Computed values

1. N-adatom 2×2 surface of GaN(0001), covered with H, reaction SiH2Cl2(g) + H* → SiH2Cl* + HCl(g) (exchange with a surface group; the molecule's Cl atom bonds to the surface group's H atom, and the rest of the molecule stays on the surface) at a surface N adatom, cell cross-section 1.05 nm² parallel to the surface: r2SCAN+rVV10 (remark: the saddle covers only a later part of the step; the saddle may be that of another motion) Bader atomic charge Q(N) of the reacting atom in the transition-state structure -1.95 e, Bader atomic charge Q(H) of the reacting atom in the transition-state structure 0.34 e, Bader atomic charge Q(Si) of the reacting atom in the transition-state structure 2.91 e, Bader atomic charge Q(Cl) of the reacting atom in the transition-state structure -0.37 e